Calculated properties

r2SCAN predicts that orthorhombic SmRhO3 [Pnma] (remark: 4f levels left out) has a ∂E_g/∂p of 5.7 meV/GPa, a calculated V(dE_g/dV) of -1.16 eV, a calculated V(∂E_g^dir/∂V) of -1.20 eV and a B of 202 GPa. r2SCAN gives GdCuO2 [R-3m] a ∂E_g/∂p of 1.4 meV/GPa, a calculated V(dE_g/dV) of -0.17 eV, a calculated V(∂E_g^dir/∂V) of -0.15 eV, a logarithmic volume derivative of the magnetic moment of 0.02 and a B of 120 GPa. r2SCAN gives monoclinic BaSr2F7 [C2/m] a ∂E_g/∂p of 48.3 meV/GPa, a calculated V(dE_g/dV) of -2.87 eV, a calculated V(∂E_g^dir/∂V) of -2.92 eV, a logarithmic volume derivative of the magnetic moment of 0.03 and a B of 59.4 GPa. r2SCAN predicts that K3TeO3F3 [R3] has a ∂E_g/∂p of 83.4 meV/GPa, a calculated V(dE_g/dV) of -2.95 eV, a calculated V(∂E_g^dir/∂V) of -3.06 eV and a B of 35.4 GPa.